DFT results

[r2SCAN+rVV10] CaIrSn in P4/nmm: field gradient Vzz (Ir) = 2.28 ×10²¹ V/m², field gradient's asymmetry (Ir) = 0.00
[r2SCAN+rVV10] K2AuI in P21/m: field gradient Vzz (Au) = 17.5 ×10²¹ V/m², field gradient's asymmetry (Au) = 0.46, quadrupole coupling size (Au) = 231 MHz, highest NQR line (Au) = 120 MHz
[DFT-r2SCAN] Sr5AgZn2 in I4/mcm: calculated band gap = 0.0 eV
[DFT-r2SCAN] Au2CuGa in P4/mmm, 197Au Mössbauer spectrum: quadrupole splitting (Au) = -1.16 mm/s, field gradient Vzz (Au) = -10.5 ×10²¹ V/m², field gradient's asymmetry (Au) = 0.46
[r2SCAN with HSE06 band edges] polar orthorhombic HfO2 in Pca21, Mn dopant on a Hf site, at the chemical potential limit most favorable to the defect (remark: further charges may be stable): formation energy with Fermi level at valence band top (charge +1) = 0.49 eV, formation energy with Fermi level at valence band top (charge 0) = 1.30 eV, formation energy with Fermi level at valence band top (charge -1) = 3.59 eV, formation energy with Fermi level at valence band top (charge -2) = 6.71 eV, formation energy with Fermi level at valence band top (charge -3) = 12.82 eV
[DFT-HSE06] PbAu3O6 in C2/m: calculated least direct gap = 1.02 eV
[DFT-r2SCAN] BaAlF6 in R-3m: spin wave stiffness = 312 meV Å², exchange stiffness = 1.2 pJ/m
[DFT-HSE06] amorphous HfSiO4, Ni on Hf's site (remark: this method failed its lab check; a learned potential made the glass): standard deviation over sites of the transition level above valence band (-1/-2) = 0.40 eV, standard deviation over sites of the transition level above valence band (-2/-3) = 0.28 eV